Compound, System, Method, Remark, d(O–Zr) [Å], Distance from surface O to the bonded Zr atom of the adsorbate [Å], "Length of the hydrogen bond accepted from oxygen, measured between H and the acceptor [Å]"
hydroxylated m-ZrO2(-111) at a bridging OH coverage of 4.5 nm⁻², "surface O atom (bonded to Zr, and to Zr of the adsorbate; accepting an H bond from O; 0.3 Å above the adsorbate-free surface's top heavy atom) beside the adsorbed product of the step O-H* + ZrCp(NMe2)3 → O-Zr(C5H5)(NMe2)2* + HNMe2, coverage 0.75 × 10¹⁴ cm⁻²", r2SCAN+rVV10, the product may have lower forms, 2.03, 1.93, 2.09